{"compound": "ordered TiP0.5Sb0.5", "space_group": "P63/mmc", "method": "r2SCAN+rVV10", "density of states within about 0.4 eV of the Fermi level [states/eV per atom]": 0.433}
{"compound": "LaPd4P2", "space_group": "P42/mnm", "method": "BEEF-vdW", "density of states within about 0.4 eV of the Fermi level [states/eV per atom]": 0.630}
{"compound": "TaNb14Rh", "space_group": "P4/mmm", "system": "neutral v_Nb center (site 3 of 5), 32-atom cell", "method": "HSE", "density of states within about 0.4 eV of the Fermi level [states/eV per atom]": 0.877}
{"compound": "Sc3PtC", "space_group": "Imma", "system": "neutral Pt_Sc center (15-fold site), 30-atom cell", "method": "r²SCAN", "density of states within about 0.4 eV of the Fermi level [states/eV per atom]": 0.637}
{"compound": "HfPt4Se9Te", "space_group": "P3m1", "system": "neutral Te_Se center (site 4 of 9), 45-atom cell", "method": "HSE06+D3(BJ)", "density of states within about 0.4 eV of the Fermi level [states/eV per atom]": 0.118}
{"compound": "Zr4Ni7PdSb4", "space_group": "Pm", "system": "middle pair", "method": "HSE", "density of states within about 0.4 eV of the Fermi level [states/eV per atom]": 0.440}
{"compound": "Zr5GaSn2", "space_group": "I4/mcm", "method": "r²SCAN", "density of states within about 0.4 eV of the Fermi level [states/eV per atom]": 0.884}
{"compound": "ordered Fe5Ga0.5Al2.5", "space_group": "C2", "system": "neutral v_Fe center (11-fold site), 32-atom cell", "method": "r²SCAN", "remark": "doubtful: the cells may differ in a second way, such as a distortion that only some of them made, so their differences needn't come from the stated change", "density of states within about 0.4 eV of the Fermi level [states/eV per atom]": 0.477, "spin polarisation near the Fermi level [%]": -40.48, "net spin moment of the cell [μB]": 46.51, "largest spin moment on one atom [μB]": 2.769}
{"compound": "CaMg6Cu6", "space_group": "P6/mmm", "system": "neutral Ca_Mg center (12-fold site), 39-atom cell", "method": "r²SCAN", "density of states within about 0.4 eV of the Fermi level [states/eV per atom]": 0.415}
{"compound": "W2Co4NiPt", "space_group": "Cmmm", "method": "BEEF-vdW", "density of states within about 0.4 eV of the Fermi level [states/eV per atom]": 0.929}
{"compound": "ZrTa5Ru8Ga2", "space_group": "P2/m", "method": "r²SCAN", "density of states within about 0.4 eV of the Fermi level [states/eV per atom]": 0.675, "energy of mixing from Zr3Ru4Ga and Ta3Ru4Ga in the R-3m structure [meV/atom]": -5.817}
{"compound": "Co3Si", "space_group": "P63/mmc", "system": "Ti substituting for Co, 1 in 18", "method": "HSE", "density of states within about 0.4 eV of the Fermi level [states/eV per atom]": 0.428}